DFT results

crystal, space group, case, theory, energy of the lowest unoccupied d state above the CBM (G0W0 from r2SCAN) [eV]
CdNi2O3, P-3m1, start: r²SCAN, spin-polarised G0W0@r2SCAN, 1.33